Calculated properties

compound; space group; case; functional; remark; result
copper(III) fluoride (CuF3); Im-3, #204; -; PBEsol+DMFT; -; "maximum dynamically screened moment of a d shell in the paramagnetic state 1.781 μB; max. d-shell μ_inst 1.832 μB"
VPt2Se4Te2; C2/m, #12; neutral vanadium-on-Te antisite defect, simulation box of 27 atoms; PBEsol+DMFT; -; "maximum dynamically screened moment of a d shell in the paramagnetic state 2.528 μB; max. d-shell μ_inst 2.820 μB"
FeSeO3F; P21/c, #14; -; PBEsol+DMFT; not the ground state; "maximum dynamically screened moment of a d shell in the paramagnetic state 4.742 μB; max. d-shell μ_inst 4.766 μB"
calcium ruthenium trioxide (CaRuO3); P6322, #182; -; PBEsol+DMFT; -; "maximum dynamically screened moment of a d shell in the paramagnetic state 0.793 μB; max. d-shell μ_inst 1.676 μB"
CuTi4InSe8; I-4m2, #119; neutral Se-site vacancy (V_Se) (next to 1 Cu and 3 Ti), simulation box of 28 atoms; PBEsol+DMFT; -; "maximum dynamically screened moment of a d shell in the paramagnetic state 0.601 μB; max. d-shell μ_inst 1.619 μB"
Ru2CoAg; P3m1; (11-20) surface, 5.4 Å film; PBEsol+DMFT; -; "maximum dynamically screened moment of a d shell in the paramagnetic state 1.202 μB; max. d-shell μ_inst 1.744 μB; quasiparticle mass enhancement 2.290"
SrRuNiO6; P312, #149; (11-20) face, slab thickness = 5.0 Å; PBEsol+DMFT; -; "maximum dynamically screened moment of a d shell in the paramagnetic state 1.851 μB; max. d-shell μ_inst 2.070 μB"
RbKNaCuF6; F-43m, #216; -; PBEsol+DMFT; -; "maximum dynamically screened moment of a d shell in the paramagnetic state 1.799 μB; max. d-shell μ_inst 1.845 μB"